Task: estimate the DFT-r2SCAN result for GdCuZn2 (Cmcm).
Answer: field gradient Vzz (Gd) 6.35 ×10²¹ V/m², field gradient's asymmetry (Gd) 0.87, quadrupole coupling size (Gd) 195 MHz, highest NQR line (Gd) 109 MHz, field gradient Vzz (Cu) 5.04 ×10²¹ V/m² and field gradient's asymmetry (Cu) 0.15

Q: What does DFT-r2SCAN give for Ti5WGa4 (P4/mmm)?
A: The resistivity times mean free path along worst axis is 72.9 ×10⁻¹⁶ Ω m² and the spin polarisation of current is -16 %.

Task: estimate the DFT-r2SCAN result for monoclinic La8GaSn2 (C2/m).
Answer: plasma frequency 2.00 eV, rms Fermi velocity 2.19 ×10⁵ m/s, resistivity times mean free path 29.3 ×10⁻¹⁶ Ω m², lowest plasma frequency 1.79 eV, highest plasma frequency 2.29 eV and resistivity times mean free path along best axis 22.5 ×10⁻¹⁶ Ω m²

Q: What does r2SCAN+rVV10 give for monoclinic C10H21NO3 (P2_1)?
A: The field gradient Vzz (N) is 4.04 ×10²¹ V/m², the field gradient's asymmetry (N) is 0.07, the quadrupole coupling size (N) is 2.00 MHz and the highest NQR line (N) is 1.53 MHz.

Q: What does DFT-HSE06 give for hexagonal Rb5AgBi2 (P6_3/mmc)?
A: The calculated band gap is 0.5 eV.

Q: What does DFT-r2SCAN give for tetragonal UGeSe (I4/mmm)?
A: The electrons per atom (filled shells, U 6d) is 2.5, the electrons per atom (filled shells, U 5f) is 2.9, the band centre from the Fermi level (filled shells, U 5f) is -0.58 eV, the electrons per atom (filled shells, Ge 4s) is 1.3, the band centre from the Fermi level (filled shells, Ge 4s) is -7.92 eV and the electrons per atom (filled shells, Ge 4p) is 2.5.

Task: estimate the DFT-r2SCAN result for orthorhombic Y5NiGa2 (Pbam).
Answer: unscreened plasma energy of free electrons 1.94 eV, least unscreened plasma energy over polarisations 1.44 eV, lowest plasmon 13.08 eV, plasmonic quality −ε1/ε2 at 633 nm 0.28, sunlight absorbed by an opaque piece 44 % and daylight through a 10 nm film 33 %

Q: What does r2SCAN+U give for triclinic SrZnNi(PO4)2 (P-1)?
A: The electrons per atom (filled shells, O 2p) is 5.1 and the band centre from the valence band top (filled shells, O 2p) is -2.99 eV.